{"compound": "a-InGaZnO4 (cooling rate 270 K/ps)", "system": "O atom (bonded to 3 In; 2.25 Å from the defect) at an O vacancy (charge +2; the missing O was bonded to 3 In and 1 Ga; nearest metals In at 2.0 Å, In at 2.2 Å, Ga at 2.8 Å, In at 2.8 Å and In at 3.5 Å)", "method": "r²SCAN", "remark": "not checked against measurements; a learned potential made the glass; the structure isn't a minimum in HSE06; includes a lasting rearrangement of the glass; without the cell's charged background, about 0.2 eV higher per unit of positive charge; with the core hole its sign may differ", "initial-state ΔBE(O 1s) vs. the O mean in the defect-free film [eV]": 0.07, "defect-induced initial-state shift in the O 1s binding energy of the same atom [eV]": 0.11}